Simulation summary

According to HSE, a neutral V_Zn center in Zn2IrY3Mg3 [P31m, No. 157] (27-atom cell, chemical potentials of the pure elements) (remark: doubtful: it includes the strain energy of another functional's geometry) has an E_f of 0.86 eV. According to WC, Sn2Zr8C4SbAs [Imm2, No. 44] (remark: doubtful: it includes the strain energy of another functional's geometry) has a formation energy from the elements of -0.94 eV/atom. According to GGA-PBEsol, GaPtBa2(11-20) [R3m, No. 160] (t_film = 4.5 Å) has a specific surface energy of 0.51 J m-2. According to N12, BiPb2ScO6(010) [P21/c, No. 14] (t_film = 5.8 Å) (remark: doubtful: it includes the strain energy of another functional's geometry) has a specific surface energy of 0.56 J m-2. At the GGA-PBEsol level, ScWN3 [P21/m] shows a formation energy from the elements of -1.06 eV/atom. At the GGA-PBEsol level, a neutral F_i center in Al2Ga3BAs6 [P3m1, No. 156] (supercell size: 48 atoms) (remark: doubtful) shows a total spin magnetic moment of the cell of 0.111 Bohr magnetons and a largest atomic spin magnetic moment of 0.032 Bohr magnetons. According to rVV10, a neutral V_Ba center in ScBaAsO5 [C2/c, No. 15] (supercell size: 32 atoms) has a total spin magnetic moment of the cell of 2 Bohr magnetons and a largest atomic spin magnetic moment of 0.572 Bohr magnetons. At the DFT-LDA level, AgBa2O4(001) [I4/mmm, No. 139] (t_film = 6.4 Å) (remark: doubtful: it includes the strain energy of another functional's geometry) shows a specific surface energy of 0.71 J m-2. At the PBEsol+D3(BJ) level, a two-dimensional (2D) nanosheet of magnesium telluride (MgTe) [R-3m, No. 166] (layer number N = 1) shows an ionization potential of 6.09 eV. At the HSE level, Sn2BeMgAs4(100) [I-4, No. 82] (t_film = 8.7 Å) shows a computed minimum direct band gap of 1.248 eV. According to SOGGA, a Mn_Al center in AlTa2C MAX phase [P63/mmc, No. 194] (12.5% Mn doping) has an electronic DOS in a window of about ±0.4 eV centered on the Fermi energy of 0.372 states/eV per atom, a spin polarization near EF of 0.05 %, a total spin magnetic moment of the cell of 3.096 Bohr magnetons and a largest atomic spin magnetic moment of 3.081 Bohr magnetons. According to r2SCAN+SOC, a sheet of V2Te3 has a workfunction of 4.70 eV. At the HSE level, a Sn_Bi center in BiBa2 [I4/mmm, No. 139] (1-in-10 replacement) (remark: doubtful: the average over energy may be far from the value at the Fermi level itself, and can even change the other way) shows an electronic DOS in a window of about ±0.4 eV centered on the Fermi energy of 0.374 states/eV per atom. At the SevenNet-0 (machine-learned potential) level, Ba2SrCaP2O [Immm] shows an isotropic shear modulus μ (Hill approximation) of 21.49 GPa, an aggregate Young's modulus Y (VRH) of 55.92 GPa, a highest Gamma-point phonon wavenumber of the calculated cell of 309.1 1/cm, a formation energy referenced to the I4/mmm phases of Ba2Sr2P2O and Ba2Ca2P2O of 10.64 meV per atom, an isotropic Poisson ratio (VRH) of 0.301 and a longitudinal sound speed in the polycrystalline material of 4.255 km/s. According to GGA-PBEsol, Al2PtSr [R-3m, No. 166] has a formation energy from the elements of -0.71 eV/atom. According to r²SCAN, Cs2BrClF2 [I4mm, No. 107] has a computed maximum gap around the Fermi energy of 3.208 eV and a computed energy gap between occupied and unoccupied states of 3.208 eV.